Q: What does r2SCAN+rVV10 give for C24H26CuO4 (P-1)?
A: The average Bader volume per Cu atom is 10.9 Å³, the average Bader volume per H atom is 6.6 Å³, the average Bader volume per C atom is 9.9 Å³ and the average Bader volume per O atom is 14.6 Å³.

Q: What does r²SCAN give for AlAuNb (P63/mmc)?
A: The Nb-site μ_spin magnitude (incl. SOC) is 0.18 μ_B.

Task: estimate the r2SCAN+U shifted to the HSE06 gap result for MoO(PO4) (Pnma).
Answer: static refractive index n(0) 1.97, ε_inf 3.87, 589 nm refractive index 2.04, long-wavelength birefringence 0.204, refractive-index anisotropy at 589 nm 0.233 and optical absorption edge at 1 μm⁻¹ (direct transitions only) 2.92 eV

Q: What does r²SCAN give for SnGaTi6 (Pm-3)?
A: The saturation magnetisation μ_0M_s is 0.57 T and the spin polarisation P(EF) is 33 %.

Task: estimate the HSE result for Ca3TeSe2 (Immm).
Answer: calculated minimum direct energy gap 3.00 eV, calculated E_gap with SO coupling 2.33 eV and calculated SOC-corrected minimum direct gap 2.89 eV

Task: estimate the r²SCAN result for RhHo (Pm-3m).
Answer: reflectivity at 450 nm 33 %, reflectivity at 550 nm 44 %, reflectivity at 633 nm 58 % and reflectivity at 650 nm 60 %

Task: estimate the r²SCAN result for InPt4Tb (F-43m) (remark: 4f levels left out).
Answer: calculated bandgap 0.00 eV

Task: estimate the r²SCAN result for IrRhCuS4 (Imma).
Answer: ⟨q_Bader⟩(Cu) 0.59 e, ⟨q_Bader⟩(Rh) 0.62 e, ⟨q_Bader⟩(Ir) 0.66 e and ⟨q_Bader⟩(S) -0.47 e